At the revTPSS level, orthorhombic Cr3GaB4 [Pmmm] ((001)-plane biaxial strain: +3.6%, cell clamped out of plane) shows a N(E) within ~0.2 eV of EF of 0.575 states/eV per atom, a strain energy of 41.84 meV atom⁻¹ and an average in-plane normal stress (+ tensile, − compressive) of 20.33 GPa.